* MnMo17S36 [Amm2]: r2SCAN+rVV10 (remark: the magnetic order is undecided) maximum on-site magnetic moment 1.89 μB, volume magnetization μ0M 0.01 T, energetic preference for ferromagnetism over the lowest-lying alternative ordering 0.0 meV per magnetic atom
* Ba2Sc6Te9 [P-62m]: r2SCAN (remark: the magnetic order is undecided) maximum on-site magnetic moment 0.23 μB, volume magnetization μ0M 0.00 T, absolute DOS spin polarization at EF 0.00 %, energetic preference for ferromagnetism over the lowest-lying alternative ordering 0.0 meV per magnetic atom
* RbHfAsSe [P4/nmm]: r2SCAN atomic volume 32.4 Å³/atom
* Sc5O2N3 [Immm]: r2SCAN atomic volume 11.2 Å³/atom
* AlNbN2 [P63/mmc]: r2SCAN shear elastic modulus 239 GPa, modulus of elasticity 570 GPa
* CuSiB6 [Cmce]: HSE06 magnetic moment 0.00 μ_B/atom
* Nb29N50 [Amm2], interstitial H: r2SCAN binding energy (BE) of one additional H atom 2.52 eV, V(host + one H atom) − V(host) -0.4 Å³, total magnetic moment of the cell with one extra H atom relative to the pristine cell -0.91 μB
* W2P [P4/nmm]: vdW-DF-cx atomic volume 14.6 Å³/atom
* K3Li5Bi2 [P-3m1]: PBEsol formation energy -0.40 eV per atom
* CsBa2W2ReO12 [P-1]: r2SCAN mass per unit volume 5.91 g/cc, ΔE vs. competing phases 10 meV/atom, E_coh per atom 6.05 eV per atom
* Pb4Pt3Sn5O24(201) surface [P2]: r2SCAN+rVV10 ionization potential 6.92 eV
* fergusonite YNbO4 [C2/c], (010) surface: r2SCAN ionization potential 7.77 eV
* CsAl3Sb2Te2(001) surface [P42/mmc]: band alignment in G0W0 (on r2SCAN's bands) G0W0 ionization potential 2.53 eV, EA (G0W0, most stable surface) 0.32 eV
* Ba3Ni2Cr(P2O7)3 [P-1]: r2SCAN+U formation energy -2.66 eV per atom
* Nb3Ir5 [I4/mmm]: r2SCAN formation energy -0.61 eV per atom
* HfC3 [P-3]: r2SCAN magnetic moment 0.00 μ_B/atom